CuSnZn2O4 (P2/m) by DFT-r2SCAN => volume 12.9 Å³ per atom
Fe13Ge3 (Pm-3m), +3% uniaxial strain along [111], other dimensions held by DFT-PBEsol => density of states within about 0.4 eV of the Fermi level 0.944 states/eV per atom, spin polarisation near the Fermi level -11.14 %, largest spin moment on one atom 2.505 μB, uniaxial stress, positive in tension 9.903 GPa
Ta2Nb3Hg (Cmmm) by optB88-vdW => density of states within about 0.2 eV of the Fermi level 0.975 states/eV per atom
URh2Ge2 (I4/mmm), +0.8% uniaxial strain along [100] by DFT-PBEsol => volume 16.9 Å³ per atom
yttrium monotelluride (P-6m2) by HISS => calculated band gap 0.00 eV; vs experiment: YTe (Fm-3m): band gap 0 eV (a metal, no gap)
C₁₄H₁₀N₄O₄ (P-1), under 1.5 GPa pressure by r2SCAN+D3(BJ) => electron effective mass 2.96 electron masses
CdCaC₂O₆ (R-3) by DFT-PBEsol => hole mass (harmonic mean over directions) 1.956 m_e
MgZr₂Pt₉ intermetallic (P4/mmm), (110) plane strained biaxially by -1% by PET-MAD-S 1.6 (machine-learned potential) => energy relative to the unstrained cell 2.944 meV/atom, mean in-plane stress, positive in tension -2.996 GPa
TaAgCu (P4/nmm) by PET-OMat-S (machine-learned potential) => volume 16.0 Å³ per atom
Au4AgGa (Cmmm), on the lattice of Au4CuGa by HSE12 (remark: doubtful: it relaxed to a cell whose proportions differ from the given one's by over 8%) => calculated band gap 0.00 eV
FeRh₄AgGa₂ intermetallic (P4/mmm) by DFT-r2SCAN (remark: doubtful: it includes the strain energy of another functional's geometry) => formation energy -0.38 eV per atom
NbTi₃C₂N₂ (R3m), uniaxial strain ε = -1.5% along [11-20] by DFT-PBEsol => density of states within about 0.2 eV of the Fermi level 0.356 states/eV per atom, energy relative to the unstrained cell 3.263 meV/atom, uniaxial stress, positive in tension -7.103 GPa
Ge3As2Sb (C2/m), +1.5% biaxial strain in the (001) plane by HSEsol => calculated smallest direct gap 0.634 eV
Ag₃CoCu₆Al₂ intermetallic (Cm) by DFT-PBEsol => volume 13.1 Å³ per atom
InGa7Se5S3 (P3m1) by GLLB-SC => electron effective mass 0.20 electron masses
Al₂Cu₂Pd₂TiZr (P-4m2) by DFT (LDA) (remark: doubtful: it includes the strain energy of another functional's geometry) => formation energy -0.58 eV per atom